Calculations on ordered Sc2Se0.5Te2.5 (C2/m) with DFT (PBEsol) (remark: doubtful: it relaxed to a cell whose proportions differ from the given one's by over 8%) yield a density of states N(E) averaged over approximately EF ± 0.4 eV of 0.275 states/eV per atom.
Calculations on Y3IrNi2Al3 (P-62m) with PET-OMat-S (machine-learned potential) yield a V/N of 18.7 Å3/atom.